## AgSc₂AsSe₂ (I-4m2)
PET-OMAD-S (machine-learned potential) results
remark: without LO-TO splitting
highest-frequency Γ mode without LO–TO splitting: 275 cm-1

## BaAg₂Sn₂ (I4/mmm), -0.75% biaxial strain in the (100) plane
PET-OMAD-S (machine-learned potential) results
remark: without LO-TO splitting
highest-frequency Γ mode without LO–TO splitting: 161 cm-1

## CeFe2Si2 (I4/mmm)
GGA-PBEsol results
remark: without LO-TO splitting
highest-frequency Γ mode without LO–TO splitting: 431 cm-1

## MgHg₄S₄Se (R3m)
r²SCAN results
remark: without LO-TO splitting
highest-frequency Γ mode without LO–TO splitting: 355 cm-1

## GeSe₂ (Pa-3)
r²SCAN results
remark: without LO-TO splitting
highest-frequency Γ mode without LO–TO splitting: 252 cm-1

## RhGaS (Pmn2₁)
PET-MAD-S 1.6 (machine-learned potential) results
remark: without LO-TO splitting
highest-frequency Γ mode without LO–TO splitting: 388 cm-1

## CaRh2TlGe (I4mm), at 5 GPa
GGA-PBEsol results
remark: without LO-TO splitting
highest-frequency Γ mode without LO–TO splitting: 292 cm-1

## Mg3Rh2Cu (Cmmm)
GGA-PBEsol results
remark: without LO-TO splitting
highest-frequency Γ mode without LO–TO splitting: 339 cm-1

## Al4TeSeS2 (R3m)
rev-vdW-DF2 results
remark: without LO-TO splitting
highest-frequency Γ mode without LO–TO splitting: 456 cm-1

## Mg3RhGa2 (Immm), -2% uniaxial strain along [100]
MACE-MPA-0 (machine-learned potential) results
remark: doubtful: it relaxed to a cell whose proportions differ from the given one's by over 8%; without LO-TO splitting
highest-frequency Γ mode without LO–TO splitting: 276 cm-1

## BaPtAu₄ (Cmmm)
HSE results
remark: without LO-TO splitting
highest-frequency Γ mode without LO–TO splitting: 169 cm-1

## B2 MgLa (Pm-3m)
r²SCAN results
remark: without LO-TO splitting
highest-frequency Γ mode without LO–TO splitting: 201 cm-1